NaGe (P4/mmm)
functional: DFT-r2SCAN
heat of formation: 0.02 eV/atom